Within DFT-r2SCAN, the (111) surface of Cr23C6-type Ni20Al3B6 (treated as non-magnetic) is found to have a work function of 4.8 eV.
Cs6Tl2YTe4F23 [P2/m] was studied in r2SCAN+rVV10, where its density equals 4.64 g/cm³ and its cohesive energy equals 3.86 eV/atom.